DFT results

[r²SCAN] Bi2AsN (space group P4/mmm) (remark: doubtful): average band velocity magnitude at EF = 4.854 10⁵ m/s
[PBEsol] CaZr2TeO8 (space group Cmmm), +1.5% biaxial strain in the (001) plane: lowest Γ-point phonon frequency excluding acoustic modes (imaginary reported as negative) = 99.99 cm-1
[r²SCAN] InGaAlAs3 (space group P63mc): atomic volume = 24.7 Å³/atom
[r²SCAN] InAl2P2Sb (space group Cm, No. 8): lowest Γ-point phonon frequency excluding acoustic modes (imaginary reported as negative) = 71.99 cm-1, Tr(κL)/3 at 300 K = 22.44 W/(m K), lattice thermal conductivity (κxx + κyy + κzz)/3 at 300 K with one isotope per element = 22.61 W/(m K)
[PBEsol] MgNiPd2 (space group P4/mmm): atomic volume = 13.7 Å³/atom
[r²SCAN] Co3In2Ge2 (space group Immm, No. 71): formation energy = 0.11 eV per atom
[PBEsol] Zn3Zr2TiN6 (space group C2/m, No. 12): atomic volume = 10.9 Å³/atom
[r²SCAN] BeHg3S2Te2 (space group R3m, No. 160) (remark: without LO-TO splitting): maximum zone-center phonon frequency (no LO-TO splitting) = 582 cm-1